First-principles data

We ran BEEF-vdW, on RPBE's structures on the (001) face of Pt$_3$W (Pmmn) (slab: large) and found that its adsorption energy of C by BEEF-vdW is 1.97 eV, its adsorption energy of O by BEEF-vdW is -0.91 eV and its adsorption energy of C less that of O by BEEF-vdW is 2.88 eV. As measured, RuO4 (orthorhombic) has a density of 3.29 g/cm³ (294 K). We ran DFT-PBEsol on ruthenium(VIII) oxide (I$\bar{4}$3m) and found that its density is 2.79 g/cm³ and its energy above competing phases is 45 meV/atom. When GdYGaAlO6 (P-1) is calculated with DFT-HSE06 (remark: the magnetic order is undecided), the net magnetic moment is 0.00 μB per atom. When a H$_{\mathrm{i}}$ center in antifluorite magnesium germanide (Fm$\bar{3}$m) is calculated with DFT-r2SCAN, the volume that one added H atom takes up is 1.4 Å³ and the change of the cell's net moment with one H atom added is 0.00 μB. We ran DFT-r2SCAN on the (10-13) surface of ZrTaC2 (P63/mmc) and found that its work function is 3.58 eV. When Au$_4$Ag (I4/m) is calculated with DFT-r2SCAN, the calculated band gap is 0.00 eV. We ran r2SCAN+rVV10 on CdSb$_2$O$_6$ (P$\bar{3}$1m) and found that its density is 6.57 g/cm³, its energy above competing phases is 5 meV/atom and its cohesive energy is 4.27 eV/atom. We ran DFT-r2SCAN on Au$_3$Er$_3$Sb$_4$ (I$\bar{4}$3d) and found that its bulk modulus is 90 GPa. We ran DFT-r2SCAN on W$_7$PbCa$_{23}$PoO$_{48}$ (P$\bar{1}$) and found that its density is 5.40 g/cm³, its energy above competing phases is 27 meV/atom and its cohesive energy is 5.97 eV/atom. We ran DFT-r2SCAN on SnTi$_3$O$_8$ (P2) and found that its depth of the self-trapped hole's level is 1.72 eV, its hole self-trapping energy is 0.57 eV and its depth of the level of a hole self-trapped on O is 1.72 eV. When the (10$\bar{1}$1) face of GaInO$_3$ (R$\bar{3}$) is calculated with DFT-r2SCAN, the surface energy is 1.33 J/m². We ran DFT-r2SCAN on NiScEr (Pm) and found that its density is 7.36 g/cm³, its energy above competing phases is 10 meV/atom and its states at Fermi level is 0.98 per eV per atom.